DFT results

Crystal	Symmetry	Theory	Remark	Result
RuO2/Ge(111) stack	-	r2SCAN with HSE06 band edges	this method failed a lab check: a barrier's change between two nitrides or other such compounds on Si or Ge	electron barrier 0.394 eV; hole barrier 0.258 eV
cubic Ca3SnO(110) deposited on cubic SrF2(110), fit 2	-	r2SCAN+rVV10 with HSE06 band edges	-	valence offset (film less substrate) 8.42 eV; conduction offset (film less substrate) -0.413 eV
orthorhombic LaYO3(100)/tetragonal BaCu2O2(001), fit 2	-	r2SCAN+rVV10	-	work of separation 1.15 J/m²; shortest distance across 1.86 Å; interface dipole 0.768 eV
Au4EuSi2	Cmmm	r2SCAN meta-GGA	-	volume 19 Å³/atom
MoTi3N4	Pm-3m	r2SCAN meta-GGA	-	computed band gap 0.0 eV
Pmn21 Cu2CdSiS4(010) on P63mc ZnS(10-10)	-	r2SCAN+rVV10 with HSE06 band edges	-	valence offset (film less substrate) 0.569 eV; conduction offset (film less substrate) -0.515 eV
R-3m B6As(0001) on Pn-3m Cu2O(111)	-	r2SCAN+rVV10 with HSE06 band edges	-	valence offset (film less substrate) -0.221 eV; conduction offset (film less substrate) 1.22 eV
face-centered cubic Pd(100)/CrVO4-type InVO4(011)	-	r2SCAN+rVV10	this method failed a lab check: work of separation	work of separation 1.31 J/m²
In0.1875Al0.1875Ga0.625As/MgS on In0.1875Al0.1875Ga0.625As(110)	-	HSE06 with spin–orbit coupling	-	hole barrier from the first layer into the second 2.51 eV; computed first layer's gap 1.27 eV; computed second layer's gap 4.35 eV
Mg/AlAs(110) stack	-	r2SCAN meta-GGA	-	interface energy 0.0298 J/m²
P21/c MoO2(010) on Fd-3m LaRh2(111)	-	r2SCAN+rVV10	-	work of separation 2.49 J/m²; shortest distance across 2.12 Å; contact potential 3.16 eV
Al0.4375Ga0.5625As0.5625P0.4375/In0.25Al0.75As0.375P0.625 interface (substrate: GaAs(001))	-	HSE06 with spin–orbit coupling	-	electron barrier from the first layer into the second -0.149 eV; hole barrier from the first layer into the second 0.269 eV; computed first layer's gap 1.86 eV; computed second layer's gap 1.98 eV
tetragonal TeO2(101) deposited on B1 CdO(100)	-	r2SCAN+rVV10 with HSE06 band edges	-	valence offset (film less substrate) -0.804 eV; conduction offset (film less substrate) 2.44 eV
Cu/SiGe(001) stack	-	r2SCAN with HSE06 band edges	this method failed a lab check: a barrier's change between two nitrides or other such compounds on Si or Ge	electron barrier 0.668 eV; hole barrier 0.366 eV
Li2SiO3(100) (lithium metasilicate type) with a Pt(001) overlayer	-	r2SCAN+rVV10	this method failed a lab check: a work of adhesion's change between two substrates	work of separation 0.770 J/m²; work of adhesion (at most twice the metal's surface energy) 0.768 J/m²; contact angle 134 degrees
Si3N4 deposited on 4H-SiC	-	dielectric-dependent PBE0	a learned potential made the glass	computed insulator gap 4.66 eV